When In<sub>3</sub>GdO<sub>6</sub> [I2<sub>1</sub>2<sub>1</sub>2<sub>1</sub>] is calculated with r2SCAN meta-GGA, the mass density is 7.21 g/cm³, the decomposition energy (negative if stable) is 38 meV atom⁻¹ and the cohesive energy (E<sub>coh</sub>) is 5.11 eV/atom.

When Fe2(OH)2(SO4)2(H2O)7 (hohmannite, P-1) is measured, the density is 2.2 g/cm³. We ran r2SCAN+U+rVV10 on Fe2(SO4)2(OH)2·7H2O [P1] and found that its mass density is 2.36 g/cm³ and its decomposition energy (negative if stable) is 11 meV atom⁻¹.

Experiment gives Pt2Sr (Fd-3m) a density of 13.65 g/cm³ (Cu2Mg type (C15)). We ran r2SCAN meta-GGA on C15 Pt<sub>2</sub>Sr and found that its mass density is 13.27 g/cm³, its decomposition energy (negative if stable) is -74 meV atom⁻¹, its cohesive energy (E<sub>coh</sub>) is 5.33 eV/atom and its total density of states (TDOS) at E<sub>F</sub> is 0.67 per eV per atom.

When SnGeO<sub>4</sub> [P-42<sub>1</sub>m] is calculated with r2SCAN+rVV10, the mass density is 6.68 g/cm³, the decomposition energy (negative if stable) is 40 meV atom⁻¹ and the cohesive energy (E<sub>coh</sub>) is 5.04 eV/atom.